Calculated properties

Compound  Space group  Case  Method  Remark  Result
DyAgSi  P-62m  (10-10) surface, 6.0 Å film  DFT-PBEsol  -  workfunction 3.0 eV
Ba3CaSe4  Cmmm  As substituting for Se (next to 5 Ba and 1 Ca), 1 in 16  DSH  -  calculated energy separation between the highest filled and lowest empty states 1.538 eV; net μ_spin per cell 1 Bohr magnetons; highest spin moment of any atom 0.635 Bohr magnetons
B2 YZn  -  lithium-for-zinc substitution (Li_Zn), site fraction 1/16  DFT-r2SCAN  -  DOS near E_F (about ±0.4 eV) 0.801 states/eV per atom
MgAg₂Cu  I-4m2  (100) facet, film 7.9 angstroms in thickness  r2SCAN+rVV10  -  calculated bandgap 0.0 eV
SnGe₂  C2/m  -  EV93  -  DOS near E_F (about ±0.2 eV) 0.013 states/eV per atom
boron monoselenide  P-3m1  2D sheet, N = 3 layers  rVV10  -  calculated E_g^dir 2.770 eV
TaVPt2  C2/m  -  DFT-PBEsol  -  DOS near E_F (about ±0.4 eV) 0.852 states/eV per atom; formation energy referenced to the Pmma phases of VPt and TaPt -0.803 meV/atom
PtNiCu₂  P4/mmm  neutral vacancy on the nickel sublattice (V_Ni), cell size N_atoms = 32  DFT-r2SCAN  -  DOS near E_F (about ±0.4 eV) 0.951 states/eV per atom; DOS spin polarization near E_F -34.16 %; net μ_spin per cell 4.691 Bohr magnetons; highest spin moment of any atom 0.773 Bohr magnetons
PbCdSn₂S₄  Pm  -  DFT-HSE06  doubtful: the k-points may have missed a band edge, or a crossing of bands  calculated widest band gap in the vicinity of the Fermi level 0.602 eV; calculated energy separation between the highest filled and lowest empty states 0.602 eV
Heusler HfPd₂Sn  -  (110) facet, film 4.6 angstroms in thickness  DFT-PBEsol  doubtful: this method may have relaxed the cell to another structure than the given one  DOS near E_F (about ±0.2 eV) 0.917 states/eV per atom
TiV₂C₂  -  (11-20) slab, roughly 7 angstroms thick, using the ordered phase's crystallographic axes, outermost titanium atoms replaced by molybdenum  DFT-r2SCAN  -  DOS near E_F (about ±0.2 eV) 0.528 states/eV per atom; DOS spin polarization near E_F -3.92 %; highest spin moment of any atom 0.813 Bohr magnetons
Bi₃GaO₆  P2₁/c  (001) facet, film 4.1 angstroms in thickness  DFT-PBEsol  -  average nearest-neighbor distance 1.994 Å; film thickness measured between the outermost atomic centers 4.298 Å; minimum atomic pair distance r_min 1.909 Å
Zn₅SeTe₄  I-4m2  (100) facet, film 4.2 angstroms in thickness  DFT-r2SCAN  -  γ_surf 0.3 J/m²
La₄H₈Br₃Cl  Pm  -  rev-vdW-DF2  -  ΔH_f -1.3 eV per atom
Y5SbSe4  C2/m  Br substituting for Se (site 2 of 2), 1 in 20  HLE17  -  DOS near E_F (about ±0.4 eV) 0.539 states/eV per atom
Ti2FeIr2PdZn2  P-4m2  -  MACE-MPA-0 (machine-learned potential)  doubtful: it relaxed to a cell whose proportions differ from the given one's by over 8%  mean atomic volume 14 Å³/atom